DFT results

| formula | symmetry | method | plasma energy ħω_p [eV] | rms Fermi velocity ⟨v_F²⟩^(1/2) [×10⁵ m/s] | resistivity–mean free path product (ρλ) [×10⁻¹⁶ Ω m²] | minimum plasma frequency [eV] | max. plasma freq. [eV] | best-axis ρλ [×10⁻¹⁶ Ω m²] |
|---|---|---|---|---|---|---|---|---|
| ZnAuPtMg | I$\bar{4}$m2, No. 119 | r2SCAN | 7.45 | 9.01 | 9.66 | 6.79 | 8.61 | 8.20 |
| InPt$_2$Ba$_3$ | P2$_1$/c, No. 14 | r2SCAN | 1.60 | 2.49 | 51.5 | 1.34 | 1.74 | 45.0 |
| SnGaZn$_2$Sr | I4mm, No. 107 | r2SCAN | 4.84 | 9.04 | 20.1 | 3.66 | 5.33 | 17.2 |
| Sr2Pd2Cu | Immm | r2SCAN | 4.21 | 7.08 | 19.9 | 3.59 | 4.53 | 16.9 |